Simulation summary

AgAl$_3$As$_2$Te$_2$ (C2) / HSE06 with spin-orbit coupling / difference between the direct and fundamental band gaps (HSE06+SOC): 0.00 eV / SOC-induced band gap narrowing (HSE06): 0.15 eV
K$_2$LiBO$_3$ (C2) / HSE06 with spin-orbit coupling / difference between the direct and fundamental band gaps (HSE06+SOC): 0.02 eV / SOC-induced band gap narrowing (HSE06): 0.00 eV